DFT results

tetragonal ordered Mg₀.₅Hg₀.₅S [No. 115] / DD-PBE0 / calculated band gap: 2.1 eV
tetragonal Li₂SrTiO₄ [No. 121] / r2SCAN meta-GGA (remark: without LO-TO splitting) / top optical phonon: 726 cm-1